Calculated properties

| Formula | System | Theory | Remark | Average E<sub>seg</sub> per solute atom with respect to the preferred site in bulk Cu, negative if bound [eV] |
|---|---|---|---|---|
| Σ75 52.2° asymmetric (3 -4 0)/(2 -11 10) GB in fcc Cu with segregated C | minimum-energy arrangement found, solute density 8.34 atoms nm⁻² | DFT (PBEsol) | not checked against measurements; the solute changed the boundary's structure; a lower structure may exist | -1.34 |